DFT results

Ba₂CuO₃ (space group Immm, #71), (001)-oriented surface / r²SCAN+rVV10 / ionization energy: 2.03 eV
MgTi₁₁B₂₄ (space group R-3m, #166), (01-11)-oriented surface / r²SCAN / surface energy: 3.36 J/m2
Cu₂ZnSnTe₂Se₂ (space group C2, #5) / the study of doping limits (r²SCAN+rVV10, against HSE06's band edges) / p-type doping limit above the valence-band top: -0.18 eV / n-type doping limit below the conduction-band bottom: 0.35 eV
SrMg₇Cd₂₄Te₃₂ (space group Fmm2, #42), (113)-oriented surface / r²SCAN / surface energy: 0.40 J/m2
CsGaP (space group Immm, #71), (011)-oriented surface / r²SCAN+rVV10 / surface energy: 0.35 J/m2
Y₁₆Bi₁₅CoO₄₈ (space group P1, #1) / r²SCAN / shear modulus: 35 GPa / Young's modulus: 85 GPa
La2Sb (space group I4/mmm), (110) surface / r²SCAN / surface energy: 0.81 J/m2
CsSrP (space group P4/nmm, #129), gap: HSE06, wavelength: 589, thickness: 500 / r²SCAN / computed Kane energy of the transition across the least direct gap: 0.57 eV
Sc₁₆MgCo₂₄Ir₇ (space group C2/m, #12) / r²SCAN (remark: the magnetic order is undecided) / net moment: 0.00 μB/atom
Bi₂CdTiO₆ (space group R3, #146) / HSE06 (remark: with spin-orbit coupling) / energy above competing phases: 45 meV/atom
K₄TeO₅ (space group I4, #79) / HSE06 / computed least direct gap: 3.56 eV / computed band gap with spin-orbit coupling: 3.52 eV
Sb2Se2S (space group R-3m), Si on Sb's site / a hydrogen-like model (on r²SCAN+rVV10's band mass) (remark: a hydrogen-like estimate) / defect's donor level, below the conduction-band bottom: 0.00 eV / defect's deepest level, from the nearer band edge: 0.00 eV
CdTi₆N₄ (space group Cmcm, #63) / PBEsol / net moment: 0.00 μB/atom
Na₂Hg₂Se₃ (space group C2/c, #15) / HSE06 / computed band gap: 1.14 eV
Tl₂ZnCl₈ (space group C2/m, #12) / HSE06 / computed least direct gap: 3.08 eV / computed band gap with spin-orbit coupling: 2.99 eV
ZnSnSb₂ (zinc tin antimonide) (space group I-42d, #122), (100)-oriented surface / r²SCAN+rVV10 / surface energy: 0.69 J/m2